First-principles data

1. Ti2VSbN (Cmcm): r²SCAN free-carrier plasma frequency 1.92 eV, RMS Fermi velocity 1.95 ×10⁵ m/s, ρ_0 × λ 28.0 ×10⁻¹⁶ Ω m², ħω_p,min 1.50 eV, Drude plasma energy (maximum over directions) 2.19 eV, best-axis ρλ 21.8 ×10⁻¹⁶ Ω m²
2. AgMn4S8 (F-43m): r²SCAN magnetization 0.61 T, spin polarization at the Fermi level 98 %
3. Ca5Co2Sc2O12 (C2): r2SCAN+U Pugh's ratio B/G 1.76, v_l 7.24 km/s, transverse elastic wave velocity v_t 4.12 km/s, average sound velocity 4.58 km/s, Debye characteristic temperature 592 K, minimum lattice thermal conductivity 1.6 W/mK
4. EuAg2 (Imma): r²SCAN rigidity modulus 19.6 GPa, Young's modulus E 52.2 GPa, Poisson ratio (ν) 0.33, ρ_calc 8.40 g/cm³, bulk modulus (K) 51.0 GPa, universal elastic anisotropy index 0.28